Simulation summary

DFT-r2SCAN gives LiPtZn3 (P213) a computed band gap of 0.00 eV.
DFT-r2SCAN predicts that a (01-11)-oriented V<sub>2</sub>Mn<sub>4</sub>Al<sub>3</sub> surface (P-3m1, No. 164) has a work function of 3.88 eV.
r²SCAN+rVV10 gives the (210) surface of AlSb (F-43m) a surface energy of 0.98 J/m².
DFT-r2SCAN predicts that Ti<sub>6</sub>ON<sub>5</sub> (C2/m, No. 12) has a bulk modulus of 277 GPa.
DFT-r2SCAN gives n = 2 Ruddlesden–Popper Sr<sub>3</sub>Ti<sub>2</sub>O<sub>7</sub> a density of 5.05 g/cm³, an energy above competing phases of -2 meV/atom and a cohesive energy of 6.28 eV/atom.
DFT-r2SCAN gives Y<sub>3</sub>Zr<sub>2</sub>N<sub>4</sub> (C2/m, No. 12) a density of 6.09 g/cm³, an energy above competing phases of 42 meV/atom, a cohesive energy of 6.50 eV/atom and a states at Fermi level of 0.29 per eV per atom.
r²SCAN+U gives CrVO4-type vanadium(III) orthophosphate a bulk modulus of 119 GPa.
DFT-r2SCAN predicts that a (101)-oriented BaZnPF surface (P4/nmm, No. 129) has a surface energy of 0.62 J/m².
r²SCAN+U gives the (10-14) surface of Mn2FeTaO6 (R3) a surface energy of 1.04 J/m².
derived from the RPA on the spins' coupling (on r²SCAN+U's orbitals) gives Sc<sub>4</sub>V<sub>2</sub>O<sub>9</sub> (P-3c1, No. 165) a lead of the best antiparallel order over parallel spins by the RPA of 6.5 meV per magnetic atom.
DFT-HSE06 predicts that chalcopyrite silver indium disulfide (I-42d, No. 122) has a computed least direct gap of 1.47 eV and a computed band gap with spin-orbit coupling of 1.46 eV. Measurements on it find a band gap of 1.9 eV (chalcopyrite) and a band gap of 1.87 eV (tetragonal chalcopyrite).
HSE06+D3 gives TlAg<sub>2</sub>GaSe<sub>4</sub> (I-4, No. 82) a bulk modulus in HSE06 of 57 GPa, a shear modulus in HSE06 of 14 GPa, a Young's modulus in HSE06 of 40 GPa, a mean sound speed of 1.683 km/s and a shear modulus of the softest plane and direction of 8.5 GPa.